SnSi3Ge6 in Cm was studied in CAM-B3LYP (remark: without LO-TO splitting), where its highest Γ-point phonon frequency equals 419 cm-1.